Simulation summary

DFT (PBEsol) run on L10 AuCu, Be_Cu, sublattice concentration 1/16 finished: ΔE_sub = -0.1 eV
PET-OMAD-S (machine-learned potential) run on δ-tungsten mononitride, Se_N, sublattice concentration 1/18 finished: ΔE_sub = 4.2 eV
SCAN+rVV10 run on Y2AgNi3Ge4 [C222], Al_Ge (site 2 of 3), sublattice concentration 1/12 (remark: doubtful: it includes the strain energy of another functional's geometry) finished: ΔE_sub = -0.2 eV
DFT (r2SCAN) run on Sc3SnN2 [P63/mmc], O_N, sublattice concentration 1/12 finished: ΔE_sub = -2.0 eV
DFT (PBEsol) run on Cr3Si-type Mo3Pt, Zn_Pt, sublattice concentration 1/8 finished: ΔE_sub = 0.5 eV
hybrid DFT (HSE06) run on LuAuAl [P31m], Hf_Lu, sublattice concentration 1/9 finished: ΔE_sub = 0.7 eV
DFT (PBEsol) run on ordered Ge0.5625Si0.4375 [P3m1], Sb_Ge (site 6 of 9), sublattice concentration 1/27 finished: ΔE_sub = 0.9 eV
DFT (r2SCAN) run on palmierite-type strontium orthovanadate, Lu_Sr (10-fold site), sublattice concentration 1/6 finished: ΔE_sub = 1.0 eV
hybrid DFT (HSE06) run on MgPbSnS3 [P3m1], Al substituting for Sn (site 1 of 2), 1 in 8 finished: ΔE_sub = -0.8 eV
SG4 run on chalcopyrite silver aluminum diselenide [I-42d], Li_Ag, sublattice concentration 1/8 finished: ΔE_sub = -1.9 eV
DFT (PBEsol) run on NaReF6 [Fm-3m], W substituting for Re, 1 in 4 finished: ΔE_sub = -2.9 eV
r2SCAN+SOC run on GaAl4AsSb4 [R3m], P_Sb (site 3 of 4), sublattice concentration 1/28 (remark: doubtful: it includes the strain energy of another functional's geometry) finished: ΔE_sub = -0.7 eV